Simulation summary

Calculations on wurtzite GaN with Cr on 8.33% of the cation sites (stress-free, one quasi-random Ga44Cr4N48 cell) with r²SCAN+rVV10 (remark: the gap is narrow, which makes responses unsure) yield a (Z*11 + Z*22)/2 of Ga, mean, with axis 3 along c of 2.67 e, an average Born effective charge of Ga, ∥ c of 2.81 e, a (Z*11 + Z*22)/2 of Cr, mean, with axis 3 along c of 2.38 e, an average Born effective charge of Cr, ∥ c of 2.24 e, a (Z*11 + Z*22)/2 of N, mean, with axis 3 along c of -2.64 e and an average Born effective charge of N, ∥ c of -2.76 e.